## orthorhombic La2Ru5Si4 [No. 69], neutral Si self-interstitial, 33-atom supercell, elemental reference states
r²SCAN+SOC results
remark: doubtful: it includes the strain energy of another functional's geometry
E_f: 1.85 eV

## tetragonal CuCr2Te4 [No. 141], Ga on the Cu site, 1 out of 4
LDA results
average DOS within approximately ±0.4 eV of the Fermi level: 0.323 states/eV per atom
spin polarization around the Fermi energy: 49.32 %
net spin magnetization integrated over the cell: 22.64 Bohr magnetons
maximum local spin moment: 3.214 Bohr magnetons

## trigonal SrBeSbH (11-20) [No. 156], 12.6 Å thin film
MS-PBEl results
remark: doubtful: it includes the strain energy of another functional's geometry
surface formation energy: 0.66 J/m2

## orthorhombic FeCo3Ge (0 0 1) [No. 63], 4.0 Å thin film
r²SCAN results
E_vac − E_F: 4.55 eV

## CdHgSe2 [Cm]
r²SCAN+D3(BJ)-ATM+SOC results
remark: doubtful: it includes the strain energy of another functional's geometry
ΔE_f: -0.50 eV/atom

## Ti4Ge2AlPb [P2/m]
HSE06 results
theoretical band gap: 0.00 eV

## monoclinic Mg9LaY2 [No. 12], neutral Mg monovacancy (site 1 of 3), 36-atom supercell, elemental reference states
PBEsol results
E_f: 1.42 eV

## orthorhombic Sr2MgRh4As3 [No. 21], Ag on the Rh site (site 2 of 3), 1 out of 12
r²SCAN results
cell length a: 6.005 angstrom
lattice constant b: 6.001 angstrom
lattice parameter c: 10.54 angstrom
⟨d⟩ from the doped site to its 4 NNs: 2.654 angstrom
ΔV/V (per-atom volumes): 1.485 %